DFT results

Calculations on AsRhSe [No. 198] (+1.5% biaxial strain in the (111) plane, other dimensions held) with r²SCAN yield a strain-induced change in total energy of 8.072 meV atom⁻¹ and an average in-plane stress (tensile positive) of 4.661 GPa.
Calculations on PbSr$_{3}$Te$_{4}$ [No. 123] with HSE (remark: doubtful: it includes the strain energy of another functional's geometry) yield a formation energy per atom of -1.58 eV/atom.
With HSE, we obtain for SrZrSi2O7 [C2] (+2% biaxial strain in the (001) plane, other dimensions held) a calculated band gap of 6.23 eV.
With GGA-PBEsol, we obtain for HfZn3 [Pm-3m] a formation energy per atom of -0.20 eV/atom.
With mTASK, we obtain for BrCaClI$_{2}$Rb$_{2}$ [No. 71] an average electron effective mass of 0.95 mₑ.
With OFR2, we obtain for Hf$_{2}$La$_{2}$O$_{7}$ [No. 12] an average electron effective mass of 0.52 mₑ.
Calculations on LiMgNaTe$_{2}$ [No. 156] with vdW-DF2 yield a formation energy per atom of -1.09 eV/atom.
Calculations on As$_{2}$FeO [No. 26] (-3.6% uniaxial strain along [100], other dimensions held) with SOGGA yield a maximum spin magnetic moment on a single atom of 3.039 μB.
Calculations on AgCu$_{2}$Sn [No. 40] with PET-MAD-S 1.6 (machine-learned potential) yield a formation energy per atom of 0.10 eV/atom.
With HSE, we obtain for HfMoPt4 [Pmmm] a calculated band gap of 0.00 eV.
With HSE06+D3(BJ), we obtain for SeO2 [P42/mbc] (+2.25% shear strain between [110] and [001]) a calculated band gap of 5.19 eV.
With GGA-PBEsol, we obtain for Al$_{2}$Sr [No. 129] a density of electronic states g(E) within roughly 0.2 eV on either side of the Fermi level of 0.286 states/eV per atom, a direction-averaged Drude plasma frequency of 2.254 eV, a basal-plane Drude plasma energy ħω_p of 2.598 eV, a directionally averaged resistivity–mean free path product of 45.64 10⁻¹⁶ Ω m² and a resistivity–mean free path product in the basal plane of 38.02 10⁻¹⁶ Ω m².